crystal; system; theory; remark; result
clean Ir(111) surface; "C atom (in CH3; bonded to 3 H, and to Ir of the surface; one of 2 alike) of reacted InMe3 (split into CH3In (on Ir) and 2 × CH3 (on Ir)), coverage 0.98 per nm²"; PBEsol ΔSCF on r2SCAN+rVV10 geometries; "not checked against measurements; other products may be lower"; shift in carbon 1s binding energy from that of carbon bonded to 3 H and In in trimethylindium vapour, on adding the work function of the surface without the adsorbate -0.98 eV
amorphous HfO2 (6.7 F nm⁻²); etch step *HfF5 + *O + HF(g) + HF(g) → *HfF5-F + *O-H + HF(g) (HF splitting its H-F bond over HfF5 and O, with a second HF as the proton's relay), at a site where one Hf atom starts bonded to F at 1.89, F at 2.06, F at 2.09, F at 2.15, F at 2.16, O at 1.96 Å, 1.19 nm² cell; rev-vdW-DF2//r2SCAN+rVV10; "not checked against measurements; one patch of a glass that a learned potential made; one site of one small amorphous model; the barrier may be largely the molecule's release from another site; the surface is metastable, as it has a lower form"; "E(TS) − E(adsorbed state) 0.53 eV; transition-state energy relative to the separated reactants -0.75 eV; reverse barrier height referenced to an intermediate 0.57 eV"